According to r²SCAN on HSE06 geometries, magnesium substituting for aluminum paired with nitrogen substituting for oxygen in θ-Al2O3 (defect charge +1, electron spin 1/2, O site with 3 O–Al bonds averaging 1.83 Å and Al site with 6 Al–O bonds averaging 1.93 Å, symmetry approx. C1) has a net spin on all the Al atoms of 0.00 electrons, a net spin on all the Mg atoms of 0.01 electrons, a net spin on all the N atoms of 0.71 electrons and a net spin on all the O atoms of 0.28 electrons.